Computed values

[rev-vdW-DF2] (001) face of silicon (2×1 structure, rest of the surface covered with H), band of the bend of SiH bonded to Cl and two Si (the higher in wavenumber of 2 such; one mode per cell) at the reacting site before the step Cl* + H* → HCl(g) (with both atoms from the first of two neighbouring top atoms that aren't dimerised (SiH-Cl and GeH-H); each site atom also has an outer H), computational cell 2.4 nm² in area (remark: not checked against measurements): infrared intensity per cell for polarization perpendicular to the surface = 14 km/mol
[r2SCAN+rVV10] amorphous SiO2 slab bearing 4.1 OH per square nanometer of surface, band of the C-H stretch of CH2 bonded to C and N (the higher in wavenumber of 2 such; one mode per cell) at the reacting site before the step O-H* + O-Hf(NEtMe)3* → (O)2Hf(NEtMe)2* + HNEtMe (earlier: Hf(NEtMe)4 binds at O-H and loses NEtMe as HNEtMe), computational cell 1.5 nm² in area (remark: not checked against measurements; one small patch, and a learned potential made the glass): infrared intensity per cell for polarization perpendicular to the surface = 6.7 km/mol
[rev-vdW-DF2] Ge(100)-(2×1), with one OH and one H on each dimer, and every OH on the same side of the row, band of the Ge-H stretch of GeH bonded to three Ge (3 modes per cell) at the reacting site after the step O-H* + HfCl4 → O-HfCl3* + HCl, 1.3 nm² cell (remark: not checked against measurements; the product may have lower forms): infrared intensity per cell for polarization perpendicular to the surface = 26 km/mol
[DFT-PBEsol] β-Si3N4(0001) with 6.0 NH2/nm² and 6.0 NH/nm², band of the scissor of NH2 bonded to Si (one mode per cell) at the reacting site after the step N-H* + SiMe3Cl → N-SiMe2Cl* + CH4, computational cell 1.5 nm² in area (remark: not checked against measurements; the product may have lower forms): infrared intensity per cell for polarization perpendicular to the surface = 15 km/mol
[r2SCAN+rVV10] clean α-Al2O3(0001) surface, band of the antisymmetric Al-O stretch of O bonded to three Al and Hf (mixed with the skeletal bend at Al bonded to six O; one mode per cell) at the reacting site after the step HfCl4 → HfCl3* + Cl*, computational cell 1.4 nm² in area (remark: not checked against measurements; the product may have lower forms): infrared intensity per cell for polarization perpendicular to the surface = 40 km/mol
[rev-vdW-DF2] hydroxylated m-HfO2(-111) surface (OH coverage: 2.3 nm⁻² terminal, 2.3 nm⁻² bridging), band of the bend of OH bonded to Hf (mixed with the torsion of OH bonded to Hf; the lower in wavenumber of 2 such; one mode per cell) at the reacting site after the step Mo(CO)6 → Mo(CO)5* + CO, computational cell 1.3 nm² in area (remark: not checked against measurements; the product may have lower forms; less sure, as it couples to atoms that were held): infrared intensity per cell for polarization perpendicular to the surface = 9.1 km/mol
[rev-vdW-DF2] (010) facet of beta-phase Ga2O3 hydroxylated to 5.8 terminal and 5.8 bridging OH sites per nm², band of the bend of OH bonded to two Ga (the 3rd highest in wavenumber of 6 such; 2 modes per cell), computational cell 1.4 nm² in area (remark: not checked against measurements): infrared intensity per cell for polarization perpendicular to the surface = 21 km/mol
[DFT-PBEsol] bare (0001)-oriented Ru, band of the antisymmetric deformation of CH3 bonded to Si (mixed with the antisymmetric deformation of CH3 bonded to Ru and Si; 2 modes per cell) at the reacting site before the step Cl* + SiMe3* → SiMe3Cl (earlier: SiMe3Cl dissociates at its bond to Cl), computational cell 1.0 nm² in area (remark: not checked against measurements): infrared intensity per cell for polarization perpendicular to the surface = 0.2 km/mol